Within r2SCAN+rVV10, the (010) surface of scandium aluminate [#11] (t_film = 6.5 Å) is found to have a surface energy σ of 1.76 J/m2.

A tellurium-on-arsenic substitution (site 2 of 2) in In6PAs2Sb3 [#156] (1 of 6 replaced) was studied in DFT (r2SCAN) (remark: doubtful), where its substitution energy equals 0.19 eV.